First-principles data

fluorine-terminated bixbyite-type In₂O₃(111) with a F surface density of 3.4 nm⁻², top In atom (originally bonded to 3 O and 3 F) carrying 1 CH3COO (the surface has 1 F fewer), A = 1.78 nm² per surface cell | r2SCAN+rVV10 (remark: a state may be metastable) | In Bader charge 2.00 e | total net charge on the ligands (Bader) -0.67 e | In atom outward displacement -0.04 angstrom | shortest In–surface bond length 2.09 angstrom | no. of In-surface bonds left 5